DFT results

Compound & Theory & Host–guest binding energy for NH$_{3}$ [kJ/mol] & Host–guest binding energy for H$_{2}$O [kJ/mol] & Density [g/cm^3] & PLD [Å] \\
\hline
proton form of cadmium-substituted GaPO$_{4}$ of framework type ATO & PBE-D4 & 124 & 68.2 & 3.04 & 3.6 \\